DFT results

Crystal & Symmetry & System & experimental value & Theory & Remark & Result \\
\hline
monoclinic Sc$_{3}$In$_{3}$Al$_{2}$N$_{8}$ & P2/m & -1% uniaxial strain along [010] & - & GGA-PBEsol & - & lowest optical phonon at the zone centre (negative if imaginary) 121.0 cm⁻¹; mean electronic relative permittivity 8.455; long-wavelength refractive index (mean over directions) 2.908 \\
monoclinic Be$_{2}$Cd$_{2}$ZnHgS$_{6}$ & Cm & - & - & r²SCAN & - & lattice constant a 20.44 Å; lattice constant b 3.834 Å; lattice constant c 6.673 Å; density 4.708 g/cm³; mean distance to the nearest neighbour 2.280 Å; β of the conventional cell 109.0 ° \\
hexagonal CdSe & - & +1.5% uniaxial strain along [11-20] & unstrained CdSe (P63mc): refractive index = 2.42 (wavelength above 8 um); unstrained CdSe (hexagonal, P63mc): thermal conductivity = 6.9 W/(m K) (single crystal, along c); unstrained CdSe (hexagonal, point group 6mm, P63mc): thermal conductivity = 6.2 W/(m K) (single crystal, in the basal plane, 293 K); unstrained CdSe (wurtzite, P63mc): electronic permittivity = 6.35, thermal conductivity = 6.2 W/(m K) (single crystal) & r²SCAN & doubtful & mean electronic relative permittivity 6.408; mean lattice thermal conductivity at 300 K 7.847 W/(m K); lattice thermal conductivity across the c axis at 300 K 7.802 W/(m K); lattice thermal conductivity along the c axis at 300 K 7.938 W/(m K); mean lattice thermal conductivity at 300 K with a single isotope of each element 8.025 W/(m K); long-wavelength refractive index (mean over directions) 2.531 \\
monoclinic Co$_{2}$Ir$_{2}$Ni & Cm & - & - & LDA & - & density of states within about 0.4 eV of the Fermi level 1.558 states/eV per atom; spin polarisation near the Fermi level -12.60 %; largest spin moment on one atom 1.004 μB \\
trigonal Sc$_{2}$AlN$_{3}$ & P-3m1 & - & - & r²SCAN & without LO-TO splitting & highest zone-center phonon frequency 718 cm-1 \\
trigonal In$_{2}$GaP$_{2}$Sb & P3m1 & - & - & r²SCAN & - & elastic constant C33 124.5 GPa; elastic constant C44 27.89 GPa; Poisson's ratio (Hill average) 0.289; Vickers hardness (empirical estimate) 4.398 GPa; longitudinal speed of sound in a polycrystal 4.440 km/s; transverse speed of sound in a polycrystal 2.419 km/s \\
Ba2Ag & I4/mmm & - & - & HISS & - & calculated band gap 0.00 eV \\
orthorhombic MgCdZn$_{2}$O$_{4}$ & Pmm2 & - & - & LDA & doubtful & hole mass (harmonic mean over directions) 0.606 m_e \\
AgPS & Pnma & - & - & PBEsol+D3(BJ) & doubtful: the gap is so narrow that the bands may be crossed or inverted & calculated band gap 0.06 eV \\
SrCd2F6 & P-31m & - & - & LDA & - & mean electron effective mass 0.52 m_e \\
rhombohedral CdGaSbSe & R3m & on the lattice of CdGaAsSe & - & r²SCAN & - & calculated smallest direct gap 0.877 eV \\
monoclinic Ag$_{5}$Ge & C2/m & - & - & r2SCAN+SOC & - & density of states within about 0.2 eV of the Fermi level 0.287 states/eV per atom \\
tetragonal NaLiSrSiO$_{4}$ & I-4 & -3% biaxial strain in the (001) plane & - & r²SCAN & - & volume 11.7 Å³/atom \\
ScGeS & P4/nmm & - & - & rMS-RPBEl & - & formation energy -1.18 eV/atom \\
tetragonal CoNi$_{2}$Cu & P4/mmm & on the lattice of CoPt2Cu & - & LDA & - & density of states within about 0.2 eV of the Fermi level 1.097 states/eV per atom; mean Fermi velocity 2.726 10⁵ m/s; spin polarisation near the Fermi level -65.92 %; largest spin moment on one atom 1.839 μB \\
RbBrF6 & R-3m & +3% biaxial strain in the (10-10) plane, other dimensions held & - & r²SCAN & - & energy relative to the unstrained cell 3.478 meV/atom; mean in-plane stress, positive in tension 1.004 GPa \\